Calculated properties

- CsPt4Sb2 (Cmmm): r2SCAN+rVV10 V/N 24.0 Å3/atom